| Formula | Symmetry | System | expt. | Functional | Work function Φ [eV] |
|---|---|---|---|---|---|
| Pd | Fm-3m | (001) surface, 3.9 Å film | Pd (Fm-3m): work function = 5.12 eV (given as minus the chemical potential of the bulk metal) | GGA-PBEsol | 5.24 |
| BiVN2F2 | Cmmm | (010) surface, 11.3 Å film | - | DFT-LDA | 5.01 |